DFT results

crystal & space group & case & method & remark & result \\
\hline
tetragonal PbCoS$_2$ & No. 129 & moments aligned ferromagnetically & HSEsol & - & calculated band gap 0.0 eV \\
Ni7AgIn4 & Imm2 & at 10 GPa & BEEF-vdW & - & density of states within about 0.4 eV of the Fermi level 0.634 states/eV per atom \\
monoclinic Ga$_5$P$_3$As$_2$ & No. 5 & -2% equibiaxial strain in (010) & DFT-LDA & - & hole mass (harmonic mean over directions) 0.160 m_e \\
tetragonal CuAgSb$_2$N$_4$ & No. 82 & - & DFT (PBEsol) & without LO-TO splitting & top optical phonon 634 cm⁻¹ \\